{"compound": "NaNO2", "space_group": "Imm2", "system": "(110) surface, 9.1 Å film", "method": "HSE06@PBE", "electron affinity [eV]": 2.5}
{"compound": "zincblende gallium(III) phosphide(110)", "system": "slab thickness = 5.8 Å", "method": "PBE", "electron affinity [eV]": 4.9, "measured": "electron affinity = 3.45 eV (single crystal, (110) face, cleaved surface, approximate preliminary value, photoemission)"}
{"compound": "monoclinic silver(I) carbonate(001)", "system": "slab thickness = 15.0 Å", "method": "LAK", "electron affinity [eV]": 5.3}
{"compound": "monoclinic Sb4Se3Te3", "space_group": "Cm, monoclinic", "system": "atomically thin sheet, 2 monolayers", "method": "HSE06@PBE", "remark": "doubtful", "electron affinity [eV]": 4.7}
{"compound": "alpha-quartz SiO2", "space_group": "P3221", "system": "(0001) surface, 5.5 Å film", "method": "PBEsol", "electron affinity [eV]": 4.8, "measured": "SiO2 (amorphous): electron affinity = 0.9 eV (300 K, approximate)"}
{"compound": "trigonal C2FSc3(11-20)", "space_group": "P-3m1, trigonal", "system": "slab thickness = 5.0 Å", "method": "PBEsol", "electron affinity [eV]": 3.2}
{"compound": "tetragonal silicon(IV) sulfide(110)", "system": "slab thickness = 11.7 Å", "method": "r²SCAN", "electron affinity [eV]": 4.2}
{"compound": "monoclinic In2SSe", "space_group": "Cm, monoclinic", "system": "atomically thin sheet, 1-layer", "method": "PBE+D3(BJ)", "remark": "doubtful", "electron affinity [eV]": 3.8}
{"compound": "monoclinic gallium sesquisulfide(010)", "system": "slab thickness = 9.6 Å", "method": "PBEsol", "electron affinity [eV]": 4.3}
{"compound": "wurtzite aluminium arsenide(11-20)", "space_group": "P6_3mc, hexagonal", "system": "slab thickness = 12.0 Å", "method": "r²SCAN", "electron affinity [eV]": 3.8, "measured": "AlAs (F-43m): electron affinity = 3.5 eV (approximate value)"}
{"compound": "zinc-blende SnC", "space_group": "F-43m", "system": "(110) surface, 9.0 Å film, hydrogen-capped", "method": "PBE", "electron affinity [eV]": 2.8}
{"compound": "rhombohedral BiSbSe2Te", "space_group": "R3m, rhombohedral", "system": "atomically thin sheet, 3 monolayers", "method": "SCAN", "electron affinity [eV]": 4.9}